crystal & space group & method & result & experiment \\
\hline
RuSn & P213 & r2SCAN & formation energy per atom -0.04 eV per atom & - \\
HgAl$_{2}$Te$_{4}$ (mercury aluminum telluride) & #121 & HSEsol & average volume per atom 31.2 Å^3/atom & - \\
Sn$_{2}$P$_{2}$S$_{6}$ (tin thiohypodiphosphate) & #148 & rev-vdW-DF2 & density ρ 3.29 g/cm³ & Sn2P2S6 (monoclinic, second modification): density = 3.6 g/cm³ \\
CsICl$_{2}$ (cesium dichloroiodide) & #205 & r2SCAN & calculated E$_{gap}$ 2.90 eV & - \\